Computed values

Task: estimate the HSE06 hybrid DFT result for RuCu4Au4 (space group I4/mmm).
Answer: net spin moment 0.22 Bohr magnetons per atom

Q: What does DFT (PBEsol) give for the (110) surface of ErCu2In (space group Fm-3m) (6.9 Å film)?
A: The net spin moment is 0.62 Bohr magnetons per atom.